First-principles data

GGA-PBEsol run on KNaZnO₂ in No. 15, (001) surface plane, 6.7 Å thick film finished: ionisation energy = 3.81 eV